First-principles data

Y3CuSe6 [P-1] by hybrid DFT (HSE06) (remark: doubtful) -> computed minimum vertical band gap 0.542 eV
C14H8Se2 [P21/c], on the lattice of C14H8S2 by HSE12 -> electron effective mass 1.74 m0
Na4SrTe2F2 [P4/mmm], at 1 GPa by rev-vdW-DF2 (remark: doubtful: the gap is so narrow that the bands may be inverted) -> electron effective mass 0.31 m0
GaAl3As2P2 [Pm], -3% strain applied along the [010] axis by HSE06@PBE -> computed VBM–CBM gap 1.82 eV
Ti4MoCu3 [P4/mmm], -1.6% strain applied along the [100] axis by DFT (PBEsol) -> V/N 14.4 A^3/atom
TiNiGe [P-62m], ε_biax = -0.8% in the (10-10) plane by DFT-LDA -> computed VBM–CBM gap 0.00 eV
KHS (potassium bisulfide) [Pmm2] by HLE17 (remark: doubtful) -> m_h* (harmonic average over directions) 1.296 m0
Cs2AlGaC4O12 [P-1], +2% uniaxial deformation along [100], cell otherwise fixed by PET-OMat-S (machine-learned potential) -> energy relative to the unstrained structure 2.357 meV/atom, tension-positive uniaxial stress 2.666 GPa
Ru8Ge [I4/mmm] by optB86b-vdW -> DOS near E_F (about ±0.2 eV) 0.885 states/eV per atom
CH2ClI [Pna21], ε_biax = -1% in the (001) plane by HSE06+D3(BJ) -> computed VBM–CBM gap 4.64 eV
HfZr2Pt2NiAl3 [Ima2] by DFT (r2SCAN) -> V/N 17.0 A^3/atom
Ti2Fe2RhCuAl2 [P-4m2] by DFT (r2SCAN) (remark: doubtful) -> DOS near E_F (about ±0.2 eV) 0.391 states/eV per atom
AgInSe2 (silver indium diselenide) [P42/m] by DFT (r2SCAN) -> m_h* (harmonic average over directions) 0.823 m0
orthorhombic-I ZrO2 [Pbca], -0.8% biaxial strain in the (001) plane by DFT (r2SCAN) -> electron effective mass 1.46 m0
Ag2ZnIn2S5 [Cm] by hybrid DFT (HSE06) -> computed VBM–CBM gap 1.28 eV
MgCdCu3Ga [P63mc] by HSE12 -> V/N 15.0 A^3/atom
CsCrAs2S7 [C2], on the lattice of CsCrP2S7 by PBEsol+DMFT -> largest lasting magnetic moment of any d shell in the paramagnetic regime 3.077 Bohr magnetons, maximum instantaneous local moment of a d shell 3.286 Bohr magnetons
Pb4Sn3S6Se [Cm] by PET-OMAD-S (machine-learned potential) -> V/N 25.2 A^3/atom
V2CuZn [Ama2] by SevenNet-0 (machine-learned potential) -> bulk elastic modulus 147 GPa
HfTiPt3Ni3 [Fmmm], at 1.5 GPa by DFT (r2SCAN) -> DOS near E_F (about ±0.4 eV) 0.453 states/eV per atom
PtSeTe [P3m1] by rev-vdW-DF2 -> V/N 22.7 A^3/atom
Mg4SSe3 [Pmn21] by hybrid DFT (HSE06) -> computed minimum vertical band gap 3.848 eV
pyrite-type lead(IV) oxide, ε_biax = -1% in the (001) plane by mBEEF -> energy relative to the unstrained structure 1.847 meV/atom, average in-plane normal stress (+ tensile, − compressive) -2.001 GPa
Ga2Sc2Se3Te3 [P2/m] by rVV10 -> ΔE_f -0.85 eV per atom